Simulation summary

* the reaction HCHO* → CH2* + O* on Mo(110) precovered with 10.7 F per nm², 1.12 nm² cell: RPBE//rev-vdW-DF2 (remark: the layer has a lower arrangement that the search missed; the layer rearranges into a higher form than its reference, and a lower one may exist; any barrier to entering the layer is left out) apparent activation energy relative to the gas-phase reactant -0.75 eV
* dissociation of adsorbed HCHO into adsorbed CH2 and O on PF3-precovered Rh(111) (3.0 PF3 per nm²), simulation cell of 1.01 nm² in the surface plane: rev-vdW-DF2 (remark: this method missed its lab check on clean surfaces' barriers; any barrier to entering the layer is left out) apparent activation energy relative to the gas-phase reactant -0.07 eV
* CH3CH2OH* → CH3CH2O* + H* step on iridium(111) carrying 2.5 preadsorbed N,N'-dimethylacetamidinate (Me-amd) ligands per nm², 1.61 nm² cell, Me-amd: N,N'-dimethylacetamidinate: RPBE//rev-vdW-DF2 (remark: any barrier to entering the layer is left out) apparent activation energy relative to the gas-phase reactant 0.97 eV
* the reaction Ru(C6H6)(tmm)* → Ru(CH2C(CH)CH2)(C6H6)* + H* on Ru(0001) precovered with 7.5 CO per nm², 1.59 nm² cell, tmm: trimethylenemethane: rev-vdW-DF2 (remark: this method missed its lab check on clean surfaces' barriers; any barrier to entering the layer is left out) apparent activation energy relative to the gas-phase reactant -1.49 eV
* decomposition SiH3N(CH3)2* → N(CH3)2* + SiH3* at 0.6 iPr-dad nm⁻² precoverage on Ni/Si-terminated NiSi(111), 1.54 nm² cell, iPr-dad: 1,4-diisopropyl-1,4-diazabutadiene: RPBE//rev-vdW-DF2 (remark: the top lies below the separated reactants or products) apparent activation energy relative to the gas-phase reactant 0.06 eV
* the reaction WOCl4* → WCl4* + O* on Si-terminated tetragonal WSi2(112) precovered with 5.6 I per nm², 1.24 nm² cell: RPBE//rev-vdW-DF2 (remark: the layer has a lower arrangement that the search missed; the barrier may be too high, as the path starts above the reactants' lowest state; the surface itself rearranges; the layer rearranges into a higher form than its reference, and a lower one may exist; may include a further rebuilding of the surface) apparent activation energy relative to the gas-phase reactant 2.21 eV